Calculated properties

oxygen vacancy in amorphous InGaZnO₄ (cooling rate 3 K/ps), averaged across sites / HSE06 (relaxed in HSE06) + transition-state theory with r²SCAN prefactors (remark: a learned potential made the glass; not checked against measurements) / lg(k/s⁻¹) of lowest-barrier vacancy hopping at 100 °C in charge state +2: 3.7 / lg(k/s⁻¹) of lowest-barrier vacancy hopping at 250 °C in charge state +2: 6.4 / lg(k/s⁻¹) of lowest-barrier vacancy hopping at 400 °C in charge state +2: 7.8
vacant O site in amorphous In–Ga oxide (In:Ga = 3:1), averaged across sites / HSE06 (relaxed in HSE06) + transition-state theory with r²SCAN prefactors (remark: a learned potential made the glass; not checked against measurements) / lg(k/s⁻¹) of lowest-barrier vacancy hopping at 100 °C in charge state +2: 6.2 / lg(k/s⁻¹) of lowest-barrier vacancy hopping at 250 °C in charge state +2: 8.1 / lg(k/s⁻¹) of lowest-barrier vacancy hopping at 400 °C in charge state +2: 9.2